Simulation summary

r²SCAN gives a Zn atom (bonded to 5 O; to 4 O without the defect; 3.66 Å from the defect) at an O vacancy holding one H (charge +1; as H on metal; the missing O was bonded to 3 In and 1 Zn; nearest metals Zn at 1.6 Å, In at 2.1 Å, In at 2.6 Å, Zn at 3.0 Å and In at 3.0 Å) in amorphous In-Ga-Zn oxide (In:Ga:Zn = 5:1:3) (remark: such values missed their lab check; a learned potential made the glass) a ⁶⁷Zn quadrupolar coupling constant C_Q of 34.9 MHz and a η (EFG) of 0.47.